{"formula": "monoclinic ZrO2", "case": "chlorine at an interstitial site (Cl_i)", "xc": "DD-RSH-CAM", "remark": "a lower state may be missing; a charge may not be stable; this method missed its lab check on levels", "ZPL position for electron capture by a center of charge 0 [eV]": 3.56, "relaxation energy for electron capture in charge state 0 [eV]": 1.59, "mean phonon energy ħω for electron capture at q = 0 [meV]": 49, "lower limit of the Huang-Rhys parameter for electron capture at q = 0": 32.2, "classical barrier height Eb for radiationless electron capture at defect charge 0 [eV]": 0.61, "emission peak energy for radiative electron capture in charge state 0 [eV]": 1.97}
{"formula": "Nb", "sg": "#229", "case": "isolated [100] wire in vacuum, 1.06 nm in diameter,, longitudinal transport at 300 K, 16 atoms per period", "xc": "PBEsol on rescaled r²SCAN geometries", "remark": "not checked against measurements; the k-mesh may miscount a channel; run without spin, though it may be magnetic", "ballistic Landauer conductance [G₀]": 11.9, "area-normalized ballistic conductance [×10¹⁵ S/m²]": 1.07, "(G_bal/A)/(G_bal/A)_bulk": 0.540, "conductivity normalised by its bulk value at the same constant τ": 0.377}
{"formula": "single Ta atom on freestanding pristine hexagonal bilayer SiO2", "xc": "HSE06+rVV10 on r²SCAN+rVV10 geometries", "remark": "the same calculation in r2SCAN+rVV10 missed its lab check; a lower path may be missing", "relative energy of the permeation transition state (reference: isolated atom) [eV]": 0.61}
{"formula": "SiClF3* on Si-terminated NbSi2(10-12)", "xc": "r²SCAN+rVV10//rev-vdW-DF2", "remark": "the same calculation in rev-vdW-DF2 missed its lab check", "binding energy to the surface (negative if bound) [eV]": -0.31, "reaction energy of formation from gaseous HF, SiH4, HCl and H2 [eV]": -5.28}
{"formula": "CH3NH2* → CH2NH2* + H* on the Mo/N-terminated β-Mo2N(001) surface", "xc": "harmonic transition-state theory on optB88-vdW//rev-vdW-DF2", "remark": "the same calculation in rev-vdW-DF2 missed its lab check on barriers; the program warned about an electronic state", "log10 of the backward rate constant in site⁻¹ s⁻¹ at 300 °C and unit coverages": 4.1}
{"formula": "hydroxylated α-Al2O3(0001) surface with 15.3 bridging OH groups per nm²", "case": "band of the Mo-F stretch of F bonded to Mo (mixed with the bend of OH bonded to two Al; the higher in wavenumber of 2 such; one mode per cell) at the reacting site after the step O-H* + MoF6 → O-MoF5* + HF, 1.4 nm² supercell", "xc": "PBEsol", "remark": "the product may have lower forms", "⟨d⟩ of the stretching bonds [Å]": 1.869}
{"formula": "the aqueous cleavage of the Si-H bond of SiH(SiH3)2-H (a cluster model of silicon) by water (helped by NH3)", "case": "3 further explicit waters, etchant at 1 mol/L, associative path", "xc": "DLPNO-CCSD(T)/CBS//B3LYP-D4 plus ωB97M-V/SMD solvation", "remark": "this method missed its lab check", "G_rel of the reactant complex (RC) at 25 °C, with the infinitely separated reactants set to zero [kJ mol⁻¹]": 30.1, "ΔG at 25 °C from the separated reactants to the first transition state (Si–O bond formation with hydrogen transfer) [kJ mol⁻¹]": 92.3, "ΔGIM relative to the sum of the isolated reactants (adduct intermediate, T = 25 °C) [kJ mol⁻¹]": 87.1, "ΔG(separated reactants → TS2) for Si–H bond cleavage with transfer of H at 25 °C [kJ mol⁻¹]": 106.5, "relative Gibbs energy of the post-reaction complex (25 °C, separated reactants as zero) [kJ mol⁻¹]": -20.0}
{"formula": "diamond cubic Si", "sg": "Fd-3m", "case": "Pt on Si's site, charge +1, spin 1/2, about C3v symmetry, nucleus: Si with 3 Si at 2.35 to 2.36 Å and 1 Pt at 2.37 Å, with the most spin", "xc": "PBEsol on HSE06 geometries", "local spin population from Voronoi analysis [electrons]": 0.175}
{"formula": "amorphous In-Zn oxide (In:Zn = 1:1)", "case": "In atom (bonded to 5 O; 2.16 Å from the defect) at an O vacancy (charge 0; the missing O was bonded to 4 In; nearest metals In at 1.7 Å, In at 2.2 Å, In at 2.3 Å, In at 2.6 Å and Zn at 3.1 Å)", "xc": "r2SCAN", "remark": "not checked against measurements; a learned potential made the glass; includes a lasting rearrangement of the glass; with the core hole its sign may differ", "initial-state indium 1s core-electron binding energy minus its mean value in the film without defects [eV]": 0.20, "initial-state In 1s core-level binding energy shift relative to the same atom in the defect-free structure [eV]": -0.06}
{"formula": "wurtzite AlN", "case": "iron at an interstitial site (Fe_i)", "xc": "HSE06", "remark": "a lower state may be missing; less sure for a partly filled d or f shell; a charge may not be stable; the host's gap may be too narrow; this method missed its lab check", "(3+/2+) CTL above the VBM [eV]": 0.21, "(3+/2+) CTL below the CBM [eV]": 5.39}
{"formula": "breithauptite (NiSb)", "sg": "#194", "xc": "r2SCAN", "remark": "not checked against measurements", "ħ²ω_p² (Drude, E ∥ a) [eV²]": 43.2, "squared Drude plasma frequency (ħω_p)² along c [eV²]": 37.7}
{"formula": "Cu2O(100) with 5.6 bridging OH per nm² (a model of copper's native oxide)", "case": "reaction O-H* + Ru(chd)(CO)3 → O-Ru(CO)3(chd·H)* (Ru(chd)(CO)3 = tricarbonyl(1,3-cyclohexadiene)ruthenium), 1.43 nm² cell, gas at 10 Pa", "xc": "transition-state theory on HSE06-D3(BJ)//r²SCAN+rVV10", "remark": "r2SCAN+rVV10 missed its lab check on sticking probabilities; a lower path may exist; the product can fall back, so it assumes a further step that takes 1 s; with estimated vibrations", "base-10 logarithm of the per-site net rate in s⁻¹ at 150 °C, assuming no competing reactions": -17.4, "base-10 logarithm of the per-site net rate in s⁻¹ at 250 °C, assuming no competing reactions": -16.9, "base-10 logarithm of the per-site net rate in s⁻¹ at 350 °C, assuming no competing reactions": -16.6, "base-10 logarithm of the per-site net rate in s⁻¹ at 450 °C, assuming no competing reactions": -16.3}
{"formula": "gaseous AlCl3(AsH3)", "case": "name: (arsine)trichloroaluminium", "xc": "ωB97M-V//ωB97X-D3(BJ)", "H 1s character of the excess-electron orbital in the relaxed anion [%]": 36, "As 4p character of the excess-electron orbital in the relaxed anion [%]": 20, "Al 3s character of the excess-electron orbital in the relaxed anion [%]": 11, "Cl 3p character of the excess-electron orbital in the relaxed anion [%]": 10, "Al 3p character of the excess-electron orbital in the relaxed anion [%]": 6, "As 4s character of the excess-electron orbital in the relaxed anion [%]": 5}
{"formula": "HfO2", "sg": "P42/nmc", "case": "Ti on Hf's site", "xc": "DD-RSH-CAM", "remark": "this charge state isn't settled", "minimum Ti–O interatomic distance in charge state +2 [Å]": 1.83, "magnitude of the Ti displacement from its lattice site for defect charge +2 [Å]": 0.40, "minimum Ti–O interatomic distance in charge state 0 [Å]": 1.86, "magnitude of the Ti displacement from its lattice site for defect charge 0 [Å]": 0.00, "minimum Ti–O interatomic distance in charge state -1 [Å]": 2.01, "magnitude of the Ti displacement from its lattice site for defect charge -1 [Å]": 0.01}
{"formula": "the aqueous cleavage of the Ge-Ge bond of GeH(GeH3)F-GeH3 (a cluster model of germanium) by OH⁻", "case": "3 further explicit waters, etchant at 1 mol/L, associative path", "xc": "r²SCAN-D4/SMD//B3LYP-D4", "remark": "this method missed its lab check", "G_rel of the reactant complex (RC) at 25 °C, with the infinitely separated reactants set to zero [kJ mol⁻¹]": 22.4, "ΔG of the first intermediate (adduct) vs. separated reactants at 25 °C [kJ mol⁻¹]": -2.3, "free energy of intermediate 2, with the bond cleaved and a new group on the centre, relative to the isolated reactants at 25 °C [kJ mol⁻¹]": 55.9, "relative Gibbs energy of the third transition state (hydrogen transfer, 25 °C, separated reactants = 0) [kJ mol⁻¹]": 67.1, "relative Gibbs energy of the post-reaction complex (25 °C, separated reactants as zero) [kJ mol⁻¹]": -8.9}
{"formula": "rutile TiO2 supercell (8 formula units) with 1 Y and 1 Sb substituting for Ti atoms", "case": "lowest-energy config. found, stress = 0, SG C2/m", "xc": "r²SCAN+rVV10", "remark": "not checked against measurements", "normalized projection of the VBM onto O atoms": 0.99, "Ti weight at the conduction band minimum (CBM)": 0.74, "O weight at the conduction band minimum (CBM)": 0.16, "Sb weight at the conduction band minimum (CBM)": 0.09}